Computed values

Task: estimate the r2SCAN+rVV10 result for the reaction C2H5* → C2H5(g) (desorption of a radical) at a surface Al atom on otherwise clean AlAs(110) surface (a neighbouring As bears nothing, 1.36 nm² cell) (remark: not checked against measurements).
Answer: desorption energy 1.26 eV